Simulation summary

## RuScSn5 in No. 123
WC results
density of states within about 0.2 eV of the Fermi level: 0.524 states/eV per atom

## Sr2Fe2BiAsN in Cm
GGA-PBEsol results
density of states within about 0.2 eV of the Fermi level: 0.629 states/eV per atom
spin polarisation near the Fermi level: -3.61 %
largest spin moment on one atom: 1.625 μB

## Al3CoHfNi2Zr2 in No. 38, +2% biaxial strain in the (001) plane, other dimensions held
SOGGA results
density of states within about 0.2 eV of the Fermi level: 0.725 states/eV per atom
energy relative to the unstrained cell: 12.29 meV/atom
mean in-plane stress, positive in tension: 6.284 GPa

## AlAs2B4Sb3 in No. 160
SCAN results
density of states within about 0.2 eV of the Fermi level: 0.173 states/eV per atom